Within PBEsol, HfPbGeSiO8 (space group P2) is found to have an avg. NN distance at the Hf site (6 neighbors) of 2.061 Å.
BaCaHf2O6 (space group Pm) was studied in PBEsol, where its avg. NN distance at the Hf site (6 neighbors) equals 2.071 Å.